Simulation summary

At the ωB97X-D3(BJ) level, the reactant complex of the gas-phase reaction Mo(N(CH3)2)4 + HOSiH2OSiH2OH → Mo(OSiH2OSiH2OH)(N(CH3)2)3 + HN(CH3)2 (singlet; second reactant: a molecular model of a pair of neighbouring silanols; surface modeled: silica) shows a ΔS with respect to the free reactants at 298 K and 1 bar of -198.4 J/(mol K) and a Hirshfeld partial charge summed over the first reactant's atoms of 0.25 e.